| Crystal | Symmetry | System | Method | Remark | Result |
|---|---|---|---|---|---|
| monoclinic (P21/c) HfO2 with Sr on 6.25% of the cation sites and Ta on 12.5% of the cation sites | - | stress-free, one quasi-random Hf26Ta4Sr2O64 cell | r2SCAN+rVV10 | - | effective coordination number of Ta 6.4; average bond length of Ta 2.034 angstrom; effective coordination number of Hf 6.7; average bond length of Hf 2.126 angstrom; effective coordination number of Sr 6.8; average bond length of Sr 2.373 angstrom |
| monoclinic HfO2 | P21/c | W on Hf's site next to Y on Hf's site, charge -1, spin 1, about C1 symmetry, nucleus: Hf with 7 O at 2.00 to 2.29 Å, 3.4 Å from the atom with the most spin | HSE06 | hardly checked against measurements for such a metal; the isotropic part lacks core polarization | ¹⁷⁷Hf A-tensor eigenvalue of smallest magnitude 3.76 MHz; intermediate-magnitude principal value of the ¹⁷⁷Hf hyperfine tensor 4.23 MHz; largest-magnitude principal value of the ¹⁷⁷Hf hyperfine tensor 5.21 MHz |
| single Sc atom on freestanding monolayer 1H-WSe2 with an O_Se substitutional defect in the upper face | - | - | HSE06+rVV10 on r2SCAN+rVV10 geometries | not checked against measurements | penetration barrier from above, relative to the landing site 2.90 eV; activation energy for passing through the sheet from below, starting from the landing site 1.12 eV |
| HfB2 | P6/mmm | Zn migration by the interstitial mechanism | PBEsol on r2SCAN geometries | not checked against measurements; may not be converged with the cell's size; a lower path may be missing | solution energy at the highest saddle point, relative to bulk Zn 11.82 eV |